Computed values

double perovskite WMnCa₂O₆ was studied in r2SCAN+rVV10, where its volume equals 12 Å3/atom. VHgLiO₄ [Ima2, #46] was studied in r²SCAN, where its volume equals 12 Å3/atom.